Simulation summary

r²SCAN predicts that rhombohedral intermetallic SrNi₂Ir [R3̄m] has a reflectivity for light of wavelength 450 nm of 54 %, a reflectivity for light of wavelength 550 nm of 56 %, a reflectivity for light of wavelength 633 nm of 57 % and a reflectivity for light of wavelength 650 nm of 57 %.
r²SCAN gives rhombohedral intermetallic Ba₂Pt₆InGa [R3̄m] a reflectivity for light of wavelength 450 nm of 52 %, a reflectivity for light of wavelength 550 nm of 50 %, a reflectivity for light of wavelength 633 nm of 54 % and a reflectivity for light of wavelength 650 nm of 55 %.